Compound; System; Theory; Remark; Result
gas-phase dissociation YH(tBu)2 → YH(tBu) + tBu; -; r2SCAN-D4//ωB97X-D3(BJ); not checked against measurements; bond dissociation energy at 0 K 2.24 eV
bare W(110) surface; Cl atom (bonded to Si) of intact adsorbed Si(nPr)Cl3, adsorbed at a surface density of 0.88 × 10¹⁴ per cm²; r2SCAN on r2SCAN+rVV10 geometries; at best metastable, as a reacted form is lower; Bader charge of Cl (ground state) -0.74 e
Ni(111) + adatom; reaction Ni(HCOO)* → Ni(HCOO)(g) at the added Ni atom (originally bonded to 3 Ni), periodic surface cell, 1.30 nm² in area; r2SCAN+rVV10; not checked against measurements; desorption energy of the etch product 3.75 eV
oxygen-vacancy–nitrogen complex near the interface of an amorphous HfO2 film on amorphous SiO2; d_int = 1.2 Å (in a-HfO2, from interface #1); HSE; "one site in one model; the passivant doesn't stay bonded at the defect"; "net spin moment (charge state +5) 0.00 μB; length of the N atom's shortest bond, to O (charge state +5) 1.206 Å; intrinsic atomic orbital (IAO) charge of the N atom (charge state +5) 0.36 e"
pristine Cu(111); one impact of a neutral 25 eV O atom, at normal incidence, lateral offsets 0.71 Å and 1.90 Å from two Cu atoms at the top, surface at 0 K, at F_max on the projectile; r²SCAN; "not checked against measurements; one trajectory, not a mean"; potential energy (relative to the slab at rest and the projectile far away) 10.30 eV
SiMe3(NMe2) adsorbed on β-Si3N4(10-10) with 4.5 NH2 and 4.5 NH per nm²; non-dissociative adsorption, θ = 0.76 nm⁻²; rev-vdW-DF2//r2SCAN+rVV10; not checked against measurements; adsorption energy (negative if bound) -0.65 eV
Si impurity at the Σ5 (210)[001] symmetric tilt grain boundary in face-centered cubic Al; most open Al substitutional site, solute coverage 1/0.89 nm⁻²; r²SCAN; this method missed its lab check; segregation energy from a substitutional site in bulk Al (negative if bound) 0.05 eV
dissociation of Al(N(CH3)2)3* into Al(N(CH3)2)2* and N(CH3)2* on Al-terminated Ni2Al3(10-11); -; harmonic transition-state theory on r2SCAN+rVV10//rev-vdW-DF2; the same calculation in rev-vdW-DF2 missed its lab check on barriers; "log10 of the forward rate constant in s⁻¹ (200 °C) 4.5; log10 of the forward rate constant in s⁻¹ (300 °C) 6.0; log10 of the forward rate constant in s⁻¹ (400 °C) 7.1; log10 of the backward rate constant in s⁻¹ (300 °C, per site at unit coverages) 4.3; log10 of the reaction probability per collision from the gas (300 °C) 0.0"
single sulfur atom on the (111) face of palladium; -; r2SCAN+rVV10; "this method missed its lab check on barriers; the slab's magnetism may be an artefact"; hopping diffusion barrier in the easiest direction 0.379 eV
RuO4 on the clean wurtzite ZnO(10-10) surface; non-dissociative adsorption, θ = 0.75 nm⁻²; r2SCAN+rVV10; the gap nearly closes, so it's sensitive to the cell and method; "net Bader charge on the adsorbate -0.37 e; vacuum level shift on adsorption 0.00 eV"
amorphous GaZnO_x (Ga/Zn = 1/5); "Zn atom (neighbours O at 1.95, 1.99 and 2.01 Å; H at 1.74 Å; nearest metal Zn at 2.89 Å; 1.74 Å from the defect) at an O vacancy holding one H (charge 0; as H on metal; the missing O was bonded to 1 Ga and 2 Zn; nearest metals Ga at 1.6 Å, Zn at 1.9 Å, Zn at 1.9 Å, Zn at 2.9 Å and Ga at 3.2 Å)"; LAK on r2SCAN geometries; "a learned potential made the glass; it may ionize in a larger cell; this form is never the stable one in HSE06"; "net s spin on the atom (in its PAW sphere) -0.005 electrons; net p spin on the atom (in its PAW sphere) -0.001 electrons; net d spin on the atom (in its PAW sphere) 0.020 electrons"
amorphous InGaO_x (In/Ga = 1/2); Ga atom (bonded to 4 O at 1.79 to 1.93 Å), defect-free, melt-quenched sample 3; r2SCAN with semicore states; "such values missed their lab check; a learned potential made the glass"; quadrupole coupling C_Q of ⁷¹Ga 32.6 MHz